{"formula": "monoclinic Mg3Pb4S3Se4", "sg": "Cm, #8", "case": "Cl_{Se} center (site 4 of 4), sublattice concentration 1/12", "xc": "LDA", "remark": "doubtful: it includes the strain energy of another functional's geometry", "substitutional energy [eV]": -0.6}
{"formula": "tetragonal Al2Te3", "sg": "I4_1md, #109", "xc": "SCAN0", "calculated width of the largest electronic gap close to EF [eV]": 3.322, "calculated electronic gap between occupied and empty levels [eV]": 3.322, "lab value": "Al2Te3 (phase not stated): band gap 2.5 eV"}
{"formula": "orthorhombic CaAl2Se4", "sg": "Cccm, #66", "case": "In_{Al} center, sublattice concentration 1/12", "xc": "PBEsol", "calculated width of the largest electronic gap close to EF [eV]": 2.464, "calculated electronic gap between occupied and empty levels [eV]": 2.464}
{"formula": "tetragonal KHI2 (100)", "sg": "I4/mcm, #140", "case": "11.8 Å slab", "xc": "PBEsol", "surface energy per unit area [J/m²]": 0.1}
{"formula": "CaRhSb2", "sg": "R3m", "xc": "PET-OMat-S (machine-learned potential)", "shear modulus (VRH average) [GPa]": 17.72, "Young's modulus E in the Hill approximation [GPa]": 48.68, "c11 [GPa]": 96.71, "c12 [GPa]": 72.29, "c13 [GPa]": 48.34, "c33 [GPa]": 69.85}
{"formula": "monoclinic Ti3VC2N2 (010)", "sg": "C2/m, #12", "case": "6.0 Å slab", "xc": "PBEsol", "work function Φ [eV]": 3.9}
{"formula": "Pd2Au4In3", "case": "thin film exposing the (001) face, slab thickness of about 8 Å, indexed in the ordered cell, In atoms nearest the surface replaced with Ag", "xc": "WC", "work function Φ [eV]": 4.7}
{"formula": "trigonal Mg3Y3RhPd2", "sg": "P31m, #157", "case": "neutral V_{Pd} center, simulation box of 27 atoms", "xc": "HSE06", "electronic DOS in a window of about ±0.4 eV centered on the Fermi energy [states/eV per atom]": 0.602}
{"formula": "rhombohedral Ba6Ni5O15", "sg": "R32, #155", "case": "neutral V_{Ni} center (site 2 of 3), simulation box of 26 atoms", "xc": "SOGGA", "total spin magnetic moment of the cell [μ_B]": 2, "maximum atom-resolved spin moment [μ_B]": 0.213}
{"formula": "K2HgGeI6", "sg": "R3", "case": "Cl substituting for I (next to 1 Ge), 1 in 24", "xc": "PBEsol+D3(BJ)", "remark": "doubtful: it includes the strain energy of another functional's geometry", "substitutional energy [eV]": -0.5}
{"formula": "hexagonal MoSi2C3", "sg": "P6_3mc, #186", "case": "neutral Si_{Mo} center, relative to the pure elements, supercell of 48 atoms", "xc": "rev-vdW-DF2", "remark": "doubtful: it includes the strain energy of another functional's geometry", "defect formation energy [eV]": -0.4}
{"formula": "tetragonal BaCaZn", "sg": "P4/nmm, #129", "xc": "r2SCAN", "cell parameter a [Å]": 3.917, "c-axis lattice parameter [Å]": 14.19, "volumetric mass density [g/cm³]": 3.703, "⟨dNN⟩ [Å]": 3.285, "smallest interatomic separation [Å]": 3.182}
{"formula": "monoclinic BaC2", "sg": "C2/c, #15", "case": "Sr_{Ba} center, sublattice concentration 1/8", "xc": "r2SCAN", "calculated width of the largest electronic gap close to EF [eV]": 2.513, "calculated electronic gap between occupied and empty levels [eV]": 2.513}
{"formula": "tetragonal NbW6Mo", "sg": "P4/mmm, #123", "case": "neutral V_{W} center (site 3 of 3), simulation box of 32 atoms", "xc": "HSE06", "electronic DOS in a window of about ±0.4 eV centered on the Fermi energy [states/eV per atom]": 0.399}
{"formula": "ScSbTe3", "sg": "Pnma", "case": "(010) surface, 8.4 Å film", "xc": "PBEsol", "ionisation energy [eV]": 4.8}
{"formula": "CaZn2P2", "sg": "P-3m1", "case": "Te substituting for P, 1 in 12", "xc": "LDA", "remark": "doubtful: it includes the strain energy of another functional's geometry", "substitutional energy [eV]": 1.0}
{"formula": "monoclinic CsCr5S8", "sg": "C2/m, #12", "case": "Cl_{S} center (site 1 of 4), sublattice concentration 1/16", "xc": "r²SCAN+rVV10", "remark": "not the ground state", "calculated width of the largest electronic gap close to EF [eV]": 0.634, "calculated electronic gap between occupied and empty levels [eV]": 0.000}
{"formula": "Hf2ZrS4Se2", "sg": "C2", "case": "sheet, 1 layer", "xc": "HSEsol", "ionisation energy [eV]": 6.7}
{"formula": "HfMnPd6", "sg": "P63/mmc", "xc": "AM05", "remark": "doubtful: it includes the strain energy of another functional's geometry", "formation energy [eV/atom]": -0.5}
{"formula": "monoclinic RhPt8Pd2", "sg": "C2/m, #12", "xc": "r2SCAN", "cell parameter a [Å]": 14.16, "unit cell dimension b [Å]": 3.911, "c-axis lattice parameter [Å]": 6.200, "volumetric mass density [g/cm³]": 18.82, "⟨dNN⟩ [Å]": 2.749, "cell angle beta (conventional cell) [degrees]": 105.3}
{"formula": "tetragonal Tl2ZnSiTe4 (100)", "sg": "I-42m, #121", "case": "8.3 Å slab", "xc": "HSE06", "surface energy per unit area [J/m²]": 0.1}
{"formula": "cubic KRbU2O6", "sg": "Fm-3m, #225", "xc": "PBEsol", "calculated bandgap energy [eV]": 0.3}
{"formula": "orthorhombic Sr2Bi3 (001)", "sg": "Pnna, #52", "case": "9.9 Å slab", "xc": "r2SCAN", "⟨dNN⟩ [Å]": 3.205, "height difference between the highest and lowest nuclei in the film [Å]": 8.935, "smallest interatomic separation [Å]": 2.918}
{"formula": "trigonal MgScPt", "sg": "P31m, #157", "case": "Ag_{Mg} center, sublattice concentration 1/9", "xc": "r²SCAN+SOC", "remark": "doubtful: it includes the strain energy of another functional's geometry", "substitutional energy [eV]": 0.6}